When a PtSi2Zr(100) slab (Pmn21) (6.1 Å slab) is calculated with DFT (PBEsol), the mean nearest-neighbor separation is 2.536 Å, the vertical distance between the film's topmost and bottommost nuclei is 4.318 Å and the minimum distance between any two atoms is 2.442 Å. We ran MACE-MPA-0+D3(BJ) (machine-learned potential) on iodine incorporated on the selenium sublattice (I_Se) (next to 3 Mo) in MoS2Se2W (P3m1) (1-in-8 replacement) and found that its substitution energy E_sub is 0.84 eV. We ran RPBE+D3 on an ordered AgBr0.5I0.5(11-20) slab (R3m) (6.7 Å slab) and found that its electron affinity is 3.57 eV. When AgCuIn4 (I422) is calculated with DFT (PBEsol), the unit-cell parameter a is 6.773 Å, the lattice constant c is 5.347 Å, the calculated density is 8.540 g cm⁻³, the mean nearest-neighbor separation is 2.812 Å and the minimum distance between any two atoms is 2.673 Å. When a CdHgSTe(11-20) slab (P3m1) (6.5 Å slab) is calculated with WC, the electron affinity is 3.65 eV. We ran DFT (PBE) on a CsCl-type RuTi(110) slab (8.7 Å slab) and found that its surface energy is 2.54 J/m2. When a Ga5Mo2(100) slab (P4/mbm) (9.1 Å slab) is calculated with DFT (PBE), the surface energy is 1.39 J/m2. When a neutral molybdenum-on-aluminum antisite defect (Mo_Al) (next to 9 Al and 3 Nb) in Al10MoNb (R-3) (calculated in a cell of 48 atoms) is calculated with r2SCAN meta-GGA, the DOS within ~0.4 eV of EF is 0.250 states/eV per atom.